Computed values

Cs₂NaPu₃O₁₂ (R3̄m) by r2SCAN => net magnetic moment 0.06 μB/atom